Calculated properties

| Formula | Space group | Functional | Remark | ΔEf [eV per atom] | experimental value |
|---|---|---|---|---|---|
| Ca2RhNiZn | Imm2 | GGA-PBEsol | - | -0.34 | - |
| ilmenite-type zinc metastannate | No. 148 | r²SCAN | - | -1.72 | - |
| In2PtAg intermetallic | No. 123 | HSE | doubtful: it includes the strain energy of another functional's geometry | -0.28 | - |
| Ni2AgSn2 intermetallic | No. 156 | LAK | doubtful: it includes the strain energy of another functional's geometry | 0.05 | - |
| lanthanum osmium boride LaOs2B2 | No. 70 | r²SCAN+rVV10 | - | -0.50 | - |
| LaYPdCu intermetallic | No. 38 | optB88-vdW | - | -0.58 | - |
| MgIn2 | C2/c | r²SCAN | doubtful | -0.07 | - |
| TiIrCo4 intermetallic | No. 216 | MACE-MPA-0 (machine-learned potential) | - | -0.23 | - |
| L12 AlCu3 | - | optB88-vdW | - | -0.19 | AlCu3 (phase not stated): formation enthalpy -16.8 kcal/mol (298 K) |
| BaAl2Se4 | Cccm | r²SCAN | - | -1.53 | - |
| Zr2W3Al intermetallic | No. 166 | r²SCAN+SOC | - | -0.17 | - |
| CaPbF6 | R-3 | TPSS | - | -2.58 | - |
| MnSnNi10 | C2/m | GGA-PBEsol | - | -0.07 | - |
| rhombohedral boron monosulfide | - | r²SCAN+D4 | - | -0.53 | - |
| AgAlO2 | Pna21 | optB88-vdW | doubtful: it includes the strain energy of another functional's geometry | -2.17 | - |
| AgCu2SbTe4 | I-42m | HSE | - | -0.16 | - |
| Au2ZnSiTe4 | No. 121 | GGA-PBEsol | - | -0.06 | - |
| Y2Ru2Ga intermetallic | No. 71 | GGA-PBEsol | - | -0.45 | - |
| AlGa3GeSb2Te | No. 8 | r²SCAN | - | -0.24 | - |
| Ir6Zn3ZrAl2 intermetallic | No. 71 | LDA | doubtful: it includes the strain energy of another functional's geometry | -0.63 | - |
| potassium rubidium fluoride KRb3F8 | No. 71 | PET-MAD-S 1.6 (machine-learned potential) | - | -1.85 | - |
| La3O4I | P4/mmm | r²SCAN+D3(BJ)-ATM | - | -3.53 | - |
| CuNiZn2 | P4/mmm | HSE | - | -0.17 | - |
| Cs3In2I5 | C2/m | GGA-PBEsol | - | -1.22 | - |